Q: What does PW6B95-D3(BJ) on a saddle from the learned potential OrbMol-v2 give for the gas-phase abstraction MoCp2Cl2 + SiH3 → MoCp2Cl + SiH3Cl (remark: not checked against measurements; DFT didn't confirm this saddle)?
A: The electronic energy of the doublet transition state relative to the separated reactants is 5.8 kJ mol⁻¹.

Task: estimate the RPBE//r2SCAN+rVV10 result for the reaction Zr-O-H* + SiMe3(NMe2) → Zr-O-SiMe3* + HNMe2 (next cycle's ligand exchange; following O-H* + ZrCl4 → O-ZrCl3* + HCl and then O-ZrCl3* + H2O → O-ZrCl2(OH)* + HCl and then O-ZrCl2(OH)* + H2O → O-ZrCl(OH)2* + HCl and then O-ZrCl(OH)2* + H2O → O-Zr(OH)3* + HCl; the grafted Zr is bonded to one O and one OH of the surface) on SiO2(101) (α-cristobalite, 4.9 single silanols/nm²) (periodic cell with a 1.63 nm² cross section) (remark: not checked against measurements).
Answer: initial-state adsorption energy ΔE_ads (negative if energetically favourable) 0.27 eV, reaction energy with reactants and products at infinite separation -0.83 eV, energy of the separated products relative to the separated reactants for the best site identified -0.65 eV, relative energy of the adsorbed product state before desorption (separated reactants = 0) -0.46 eV and desorption energy of the gas-phase product -0.36 eV

Q: What does optB88-vdW//rev-vdW-DF2 give for the reaction Ir(CH2CHCHCH2)(Cp)* → Ir(cyclo[CCHCHCHCH])(CH2CHCHCH2)* + H* on Ir(111) precovered with 7.4 O per nm² (simulation cell of 1.61 nm² in the surface plane) (remark: the same calculation in rev-vdW-DF2 missed its lab check on clean surfaces' barriers; any barrier to entering the layer is left out)?
A: The transition-state energy relative to the gas-phase reactant is -0.78 eV.

Task: estimate the r2SCAN result for an O vacancy near the amorphous Al2O3/β-Ga2O3(-201) interface (1.1 Å from interface 1 in a-Al2O3, coordinated by 3 Al) (remark: one site in one model; shallow levels aren't counted; a lower structure may be missing).
Answer: ground-state charge q at the p-type limit (EF = VBM) of β-Ga2O3 2 e and stable charge state q for EF at conduction-band minimum of β-Ga2O3 0.00 e

Task: estimate the HSE06 on r2SCAN+rVV10 geometries result for AlN in the NaCl (B1) structure containing 25% calcium and 25% tin on the metal sites (unstressed, disorder represented by a single Al24Ca12Sn12N48 quasirandom cell) (remark: not checked against measurements).
Answer: ΔE_VBM with respect to the wurtzite phase (aligned at anion sites) -0.57 eV and ΔCBM vs. wurtzite, anion alignment 1.14 eV

Q: What does r2SCAN give for tungsten diffusing by the vacancy mechanism in Ni2Al3 (P-3m1) (Al sublattice, paired with V_Al, rich limits at the elemental references or the onset of spontaneous vacancy formation, other compounds not considered) (remark: this method missed its lab check; diffusion in real samples may be far faster)?
A: The diffusion activation energy at the equilibrium vacancy concentration under Ni-rich conditions is 3.10 eV and the diffusion activation energy at the equilibrium vacancy concentration under Al-rich conditions is 4.17 eV.

Q: What does HSE06 give for C on O's site next to Nb on Zr's site in monoclinic ZrO2 (P21/c) (charge -2, spin 1/2, on the O site with 4 Zr at a mean 2.21 Å, about C1 symmetry)?
A: The N↑ − N↓ summed over all C atoms is 0.00 electrons, the N↑ − N↓ summed over all Nb atoms is 0.73 electrons, the N↑ − N↓ summed over all O atoms is 0.17 electrons and the N↑ − N↓ summed over all Zr atoms is 0.10 electrons.

Q: What does r2SCAN give for an In atom (bonded to 6 O at 2.06 to 2.47 Å) in amorphous ternary oxide containing indium and gallium in a mole ratio of 3 to 1 (quenched sample no. 7, free of defects) (remark: such values missed their lab check, which had only other elements; a learned potential made the glass)?
A: The C_Q (e²qQ/h) of ¹¹⁵In is 330 MHz and the EFG tensor asymmetry is 0.22.

Task: estimate the LC-ωPBE-D3(BJ)/SMD//B3LYP-D4 with no outer waters result for the aqueous conversion of [Fe(C6H5O2)(H2O)4]⁺ (octahedral, quintet, ligand bound by 1 phenolic O and 1 phenolic OH, protonated at coordinated phenolic O) to [Fe(C6H5O2)(H2O)5]⁺ (octahedral, quintet, ligand bound by 1 phenolic O, protonated at phenolic O) (balanced by liquid water; ligand, in any protonation state: catecholate) (remark: not checked against measurements).
Answer: standard Gibbs energy difference (products − reactants) at 25 °C 11.0 kJ mol⁻¹

Q: What does r2SCAN+rVV10 give for tungsten disulfide (P63/mmc) (2H phase, stretched in the [10-10] direction, transverse and shear stresses relaxed)?
A: The elastic strain energy per atom under a tensile strain of 30% is 658.4 meV atom⁻¹.

Q: What does r2SCAN give for a regular Hf-O bond near the interface of HfO2 on Si(001) (1.7 Å into the amorphous HfO2 from interface 1, the upper (001) face of Si against HfO2, total charge 0, reaction: among the atoms of Hf-O + HF, a step that breaks Si-O, O-Hf, O-H and Hf-F and forms Si-F, O-H and O-Hf) (remark: one path at one site in one model; an end point may not be fully relaxed; not checked against measurements)?
A: The reaction energy is 1.49 eV.

Task: estimate the HSE06 result for O_i point defect near the interface of a-ZrO2 on a-Al2O3 (2.6 Å from interface 2 in a-Al2O3, coordinated by 2 Al and 1 O in the +2 charge state and by 3 Al in the -2 charge state) (remark: one site in one model; a metastable level; this method missed its lab check).
Answer: +2/+1 CTL referenced to the VBM of amorphous ZrO2 1.50 eV, separation between the amorphous ZrO2 conduction-band edge and the +2/+1 trap level, EC − Et 3.56 eV, +2/+1 CTL referenced to the VBM of amorphous Al2O3 1.20 eV and separation between the amorphous Al2O3 conduction-band edge and the +2/+1 trap level, EC − Et 4.24 eV